Simulation summary

Compound	Case	Method	Remark	Energy relative to the polar form [meV per 5-atom cell]
ML α-In₂Se₃	at +4% biaxial strain, in a form with sixfold metals and the middle anion moved along a lattice vector, on the polar form's lattice	r²SCAN+rVV10	not checked against measurements	102.82
α-In₂Se₃-like monolayer Ga₂Se₃	in a form with sixfold metals and the middle anion centred (AbCaB), on its own relaxed lattice	DFT (PBEsol)	not checked against measurements	301.55
an α-In2Se3-type monolayer of Ga2S3	in a form with sixfold metals and the middle anion centred (AbCaB), on its own relaxed lattice	r²SCAN+rVV10	not checked against measurements	392.55
an α-In2Se3-type monolayer of In2S3	at +1% biaxial strain, in a form with sixfold metals and the middle anion moved along a lattice vector, on the polar form's lattice	DFT (PBEsol)	not checked against measurements	0.86